First-principles data

Task: estimate the r2SCAN+rVV10 result for ZrO2 in the tetragonal P42/nmc structure with Sr replacing 3.12% of the cations, charge-balanced by vacancies on 1.56% of the O sites (clamped to the polar phase's (111) plane at +1% biaxial strain, in its own lowest orientation, one quasi-random Zr31SrO63 cell) (remark: this method missed its lab check).
Answer: mean strain-clamped static permittivity, electronic plus ionic 49.1, static ε^S_33 in the film frame, fourfold axis at ~55° to the film normal 36.1, ε_min^S (static, smallest principal value) 20.8, intermediate principal value of the clamped static dielectric tensor 45.5 and largest principal static dielectric constant at fixed strain 81.1

Task: estimate the GGA-PBEsol result for polar orthorhombic (Pca21) HfO2 with Al on 6.25% of the cation sites and compensating vacancies on 1.56% of the O sites ((001) film at -3% biaxial strain, one quasi-random Hf30Al2O63 cell) (remark: not checked against measurements).
Answer: mean strain-clamped static permittivity, electronic plus ionic 22.2, out-of-plane static dielectric constant at fixed strain 26.2, mean optical dielectric constant 5.07, static relative permittivity ε_r along the long axis a at constant strain 18.7, static dielectric constant along b at fixed strain 21.8 and polar-axis (c) static dielectric constant, strain-clamped 26.2

Q: What does DFT-LDA give for Hf0.5Zr0.5O2, polar orthorhombic phase (Pca21) ((101) film at -3% biaxial strain, one quasi-random Hf16Zr16O64 cell) (remark: not checked against measurements)?
A: The mean strain-clamped static permittivity, electronic plus ionic is 21.5, the out-of-plane static dielectric constant at fixed strain is 22.8, the mean optical dielectric constant is 5.36, the static relative permittivity ε_r along the long axis a at constant strain is 19.5, the static dielectric constant along b at fixed strain is 21.9 and the polar-axis (c) static dielectric constant, strain-clamped is 23.2.

Q: What does DFT-LDA give for a rutile (001) TiO2/SiO2 SL (5 and 1 cation planes in turn, stress-free, space group C2/m, the ideal rutile cell's axes a ≤ b, single domain at 0 K and fixed strain) (remark: the same calculation in r2SCAN+rVV10 missed its lab check; undoped rutile TiO2 comes out much too soft)?
A: The mean static relative permittivity is 91.8, the static dielectric constant perpendicular to the layers is 115, the ε_s along a is 80.3, the b-axis static k value is 80.3 and the c-axis static dielectric constant is 115.